H-substituted SnO<sub>2</sub> (P42/mnm, 1.04% of the O sublattice, dopant concentration 5.7×10²⁰ cm⁻³), periodic dopants in the neutral charge state, lattice vectors of the r2SCAN-relaxed undoped host, spin-orbit effects omitted by r²SCAN (remark: not checked against measurements) → band velocity relative to the undoped band's (corrected for the array's band folding, at the Fermi surface) 0.89, spectral weight kept by the unfolded band (at the Fermi surface) 92 %, share of the band on H (at the Fermi surface) 0.5 %, share of the band on the replaced atom before doping (at the Fermi surface) 0.5 %